Calculated properties

At the r²SCAN level, trigonal Sc$_2$InN$_3$ [P$\bar{3}$m1] shows a density ρ of 5.752 g/cm³ and an avg. NN distance r$_{NN}$ of 2.266 angstrom. At the PBEsol level, trigonal CaHfS$_3$ [P3m1] shows a density ρ of 4.894 g/cm³, an avg. NN distance r$_{NN}$ of 2.596 angstrom, a unit-cell parameter a of 4.309 angstrom, a c of 6.640 angstrom and a ⟨d⟩ from the Ca site to its 8 NNs of 2.975 angstrom. Experimentally, LaRu4P12 (Im-3) has a = 8.06 Å (filled skutterudite, high-pressure synthesis). According to LDA, cubic LaRu$_4$P$_{12}$ [Im$\bar{3}$] has a density ρ of 5.957 g/cm³, an avg. NN distance r$_{NN}$ of 2.338 angstrom, a unit-cell parameter a of 7.990 angstrom and a ⟨d⟩ from the La site to its 20 NNs of 3.233 angstrom. At the PBE level, tetragonal RuRhNiAl$_3$ [P4mm] shows a density ρ of 7.265 g/cm³, an avg. NN distance r$_{NN}$ of 2.551 angstrom, a unit-cell parameter a of 3.002 angstrom, a c of 8.713 angstrom and a ⟨d⟩ from the Rh site to its 14 NNs of 2.766 angstrom. At the PBE level, hexagonal La$_7$Pd$_3$ [P6$_3$mc] shows a density ρ of 6.930 g/cm³, an avg. NN distance r$_{NN}$ of 2.995 angstrom, a unit-cell parameter a of 10.40 angstrom, a c of 6.603 angstrom and a ⟨d⟩ from the Pd site to its 6 NNs of 3.037 angstrom. Measurements on SnTe (cubic, Fm-3m) find a density of 6.445 g/cm³ (298 K). According to rev-vdW-DF2, SnTe [P63/mmc] has a density ρ of 5.064 g/cm³, an avg. NN distance r$_{NN}$ of 3.106 angstrom, a unit-cell parameter a of 5.380 angstrom, a c of 6.445 angstrom and a smallest separation between any tin atom and another atom of 3.106 angstrom. According to PBE+D3(BJ), ordered ReS0.5Se1.5 [P-6m2, no. 187] has a density ρ of 9.689 g/cm³, an avg. NN distance r$_{NN}$ of 2.483 angstrom, a unit-cell parameter a of 3.163 angstrom, a c of 25.37 angstrom and a ⟨d⟩ from the Re site to its 6 NNs of 2.501 angstrom. At the PBE level, trigonal ordered Ba$_{0.5}$Ca$_{0.5}$Si$_2$ [P$\bar{3}$m1] shows a density ρ of 3.429 g/cm³, an avg. NN distance r$_{NN}$ of 2.671 angstrom, a unit-cell parameter a of 3.990 angstrom, a c of 10.18 angstrom and a ⟨d⟩ from the Ca site to its 6 NNs of 3.052 angstrom. At the LDA level, rhombohedral Li$_2$TaVO$_6$ [R3] shows a density ρ of 5.930 g/cm³, an avg. NN distance r$_{NN}$ of 1.848 angstrom, a unit-cell parameter a of 4.983 angstrom, a c of 13.35 angstrom and a ⟨d⟩ from the V site to its 6 NNs of 1.880 angstrom. At the r²SCAN level, ZrNb2TaSi8 [C222] shows a density ρ of 6.289 g/cm³, an avg. NN distance r$_{NN}$ of 2.569 angstrom, a unit-cell parameter a of 4.863 angstrom, a lattice parameter b of 8.720 angstrom, a c of 8.501 angstrom and a ⟨d⟩ from the Nb site to its 14 NNs of 2.898 angstrom. According to PBE, orthorhombic SrLaCoO$_4$ [Cmcm] has a density ρ of 6.335 g/cm³, an avg. NN distance r$_{NN}$ of 2.101 angstrom, a unit-cell parameter a of 5.427 angstrom, a lattice parameter b of 12.41 angstrom, a c of 5.440 angstrom and a ⟨d⟩ from the Co site to its 6 NNs of 1.959 angstrom. According to PBE, rhombohedral Ni$_4$PdCuSn$_2$ [R$\bar{3}$m] has a density ρ of 9.628 g/cm³, an avg. NN distance r$_{NN}$ of 2.559 angstrom, a unit-cell parameter a of 4.274 angstrom, a c of 21.00 angstrom and a ⟨d⟩ from the Pd site to its 14 NNs of 2.812 angstrom.